First-principles data

When a neutral Au-on-K antisite in RbKAuSb [P21/m] (32-atom cell) is calculated with DSH, the calculated largest energy gap near the Fermi level is 1.921 eV and the calculated energy gap between occupied and unoccupied states is 1.921 eV.

We ran TASK on a neutral As vacancy (site 1 of 3) in GaAl5As4Sb2 [P2] (24-atom cell) and found that its calculated largest energy gap near the Fermi level is 0.261 eV and its calculated energy gap between occupied and unoccupied states is 0.000 eV.